Computed values

Calculations on Ru2La2GeSi (space group P4mm) with r2SCAN+SOC yield a computed bandgap of 0.00 eV.
Calculations on BiLaCa2O6 (space group R-3) with HISS yield a computed bandgap of 4.97 eV.
Calculations on NbGeAs (space group I4mm) with HSE06 yield a computed bandgap of 0.00 eV.
Calculations on Mo3Nb (space group Immm) with HSE03 yield a computed bandgap of 0.00 eV.
With WC, we obtain for BaZnO2 (barium zincate) (space group Cmcm) ((001)-plane biaxial strain: -0.5%) a computed bandgap of 2.36 eV.
With LDA, we obtain for BaSn3Pd (space group I4mm) a computed bandgap of 0.00 eV.
Calculations on zinc-blende cadmium telluride (biaxially strained by +2% in the (111) plane, cell otherwise fixed) with HSE06 yield a computed bandgap of 1.33 eV. Measurements on unstrained CdTe (F-43m) find a band gap of 1.45 eV (298 K).
Calculations on Ir2SbAsSe2 (space group P21) (-0.75% uniaxial strain along [001]) with r2SCAN0 yield a computed bandgap of 2.57 eV.
With HSE06, we obtain for AlZnAsS (space group R3m) a computed bandgap of 2.28 eV.
Calculations on Mg2CaS3 (space group C2/m) with DSH yield a computed bandgap of 4.56 eV.
Calculations on Al2Ga2In3Sb7 (space group R3m) with HSE06 yield a computed bandgap of 0.56 eV.
Calculations on PtY2N2 (space group I4/mmm) with WC yield a computed bandgap of 0.00 eV.